DFT results

Task: estimate the r2SCAN+rVV10 result for the etch step (*Si)2SiCl2 → the surface without it + SiCl2(g) (SiCl2 leaving; once the site has reacted with 1 HCl) on Si(111) covered by 1 ML H (one per top Si atom) (periodic surface cell, 1.15 nm² in area) (remark: the saddle may be that of another motion).
Answer: zero-point-energy contribution to the activation barrier -0.09 eV

Task: estimate the r2SCAN+rVV10 result for the etch step (*O)3Si(OH) + HBr(g) → (*O)3SiBr + H2O(g) (HBr replacing OH) on α-cristobalite SiO<sub>2</sub>(101) with 4.9 single Si-OH groups per nm² (periodic surface cell, 1.63 nm² in area).
Answer: zero-point correction to the activation barrier from the adsorbed state 0.09 eV, zero-point energy correction to the transition-state energy, relative to the separated reactants 0.14 eV, zero-point energy contribution to the adsorption energy prior to reaction 0.05 eV and zero-point contribution to the reaction energy with reactants and products both at infinite separation 0.05 eV